Crystal  Space group  Case  Theory  Result
WSrSiN<sub>4</sub>  P6<sub>3</sub>, No. 173  -  r²SCAN  volume 15 Å³ per atom
Ni<sub>4</sub>TiHf<sub>3</sub>Ge<sub>4</sub>  P-43m, No. 215  gap: HSE06, wavelength: 365, period: 100, width: 27, height: 150  r2SCAN with the gap of HSE06, with independent particles  film's refractive index n at 365 nm 4.02; film's extinction coefficient k at 365 nm 2.49